DFT results

With PET-MAD, we obtain for LaCoGeN(001) surface in P4/nmm, tetragonal a non-dissociative H2 adsorption energy for structures optimised and evaluated with a machine-learning interatomic potential of -0.07 eV.